Simulation summary

a-HfO2 (6.7 F/nm²), surface Hf atom (bonded to 3 O and 3 F, and to O of the adsorbate; 2.7 Å below the adsorbate-free surface's top heavy atom) beside intact adsorbed acetic acid, at a coverage of 0.84/nm² by HSE06 ΔSCF on r2SCAN+rVV10 geometries (remark: its lab check passed, but had no case like this; one small patch, and a learned potential made the glass; the surface is metastable, as it has a lower form; at best metastable, as a reacted form is lower; a bond of the surface opens; less sure for a transition metal in a compound) => core-level Hf 4f7/2 binding-energy shift (relative to the substrate's own line) 0.72 eV
gas-phase dissociative ionization e⁻ + CoCp(CO)(OH2) → CoCp(OH2)⁺ + CO + 2 e⁻ by ωB97M-V//ωB97X-D3(BJ) (remark: not checked against measurements; a ground state's spin is unsure) => thermochemical threshold energy at 0 K 7.11 eV
(V_O + 2H) near the interface of 4H-SiC(11-20) with overlying SiO2, depth in a-SiO2 = 0.6 Å, relative to interface 1 by HISS (remark: one site in one model; one charge is only metastable; the passivant doesn't stay bonded at the defect; the same calculation in HSE06 missed its lab check) => transition level above valence band of 4H-SiC (0/-1) 4.64 eV, transition level above valence band of 4H-SiC (0/-2) 4.29 eV
α-quartz O2Si, Zr–O defect pair (Zr_Si–O_i), charge +1, spin 1/2, about C1 symmetry, nucleus: Zr with 6 O at 1.89 to 2.52 Å, part of the defect, 2.32 Å from the atom with the most spin by HSE06 => quadrupole coupling eQVzz/h of ⁹¹Zr -66.3 MHz, field-gradient asymmetry η 0.33, net spin on the atom (in its Voronoi cell) -0.004 electrons, net s spin on the atom (in its PAW sphere) -0.001 electrons, net d spin on the atom (in its PAW sphere) -0.004 electrons
Ni2Si [Pnma], Re on Si's site, rich limits set by the pure elements or spontaneous vacancies, ignoring other compounds by PBEsol on r2SCAN geometries (remark: not checked against measurements) => solution energy (Ni-rich, Re from bulk Re) 1.62 eV, solution energy (Si-rich, Re from bulk Re) 3.49 eV
cluster of 3 Zn atoms on the bare InP(110) surface, non-reacted adsorption configuration by r2SCAN+rVV10 (remark: this method missed its lab check; may include a change of the surface itself) => energy of the heaped or upright form less the flat-lying form 0.70 eV
[VO(HPO4)(H2O)4](aq), octahedral, doublet, ligand bound by 1 phosphoryl O, protonated at phosphoryl O; ligand, in any protonation state: phosphate by B3LYP-D4/C-PCM with 12 explicit outer waters => mean bond length from V to the ligand's phosphoryl O 1.944 Å, mean bond length from V to oxo 1.595 Å, mean bond length from V to water 2.133 Å, number of hydrogen bonds donated to the outer waters 7, number of hydrogen bonds accepted from the outer waters 6
non-crystalline Ga2O3, H atom (neighbours Ga at 1.56 Å (which has 3 O); nearest O at 2.51 and 2.71 Å) at an O vacancy holding one H (charge 0; as H on metal; the missing O was bonded to 3 Ga; nearest metals Ga at 1.7 Å, Ga at 2.5 Å, Ga at 2.7 Å, Ga at 3.2 Å and Ga at 3.7 Å) by HSE06 on r2SCAN geometries (remark: a learned potential made the glass; this form is never the stable one in HSE06) => net s spin on the atom (in its PAW sphere) 0.004 electrons
Al2Cu [I4/mcm, No. 140], Sb incorporated on the Cu sublattice by optB86b-vdW on r2SCAN geometries (remark: not checked against measurements) => solution energy (against bulk Sb and bulk Cu) 2.13 eV
amorphous indium gallium oxide with an atomic In:Ga ratio of 3:1, O atom (bonded to 3 In and 1 Ga at 1.83 to 2.55 Å), defect-free, melt-quenched sample 7 by LAK on r2SCAN geometries (remark: such values missed their lab check; a learned potential made the glass) => quadrupole coupling C_Q of ¹⁷O 2.61 MHz
O-vacancy defect near the interface between HfO2 and GaN(0001), 0.8 Å deep in a-HfO2 on Ga-face GaN (0001), interface 1 by TASK (remark: one site in one model; includes a wider rearrangement of the stack; a lower structure may be missing; the same calculation in HSE06 missed its lab check) => transition level above valence band of GaN (+2/0) 1.56 eV
clean Ir(111) surface, O atom (in C5H7O2; bonded to C, and to Ir of the surface; O-C 1.25 Å, O-surface Ir 2.14 Å) of the adsorbed product of the step Cu(acac)2 → Cu(acac)* + acac*, at a coverage of 0.98/nm² by r2SCAN ΔSCF on r2SCAN+rVV10 geometries (remark: not checked against measurements; the product may have lower forms) => core-level O 1s binding-energy shift (relative to O bonded to 2 H in gaseous H2O, after adding the adsorbate-free surface's work function) -3.04 eV, initial-state part of the O 1s shift (relative to O bonded to 2 H in gaseous H2O, after adding the adsorbate-free surface's work function) 2.23 eV, final-state (screening) part of the O 1s shift (relative to O bonded to 2 H in gaseous H2O, after adding the adsorbate-free surface's work function) -5.27 eV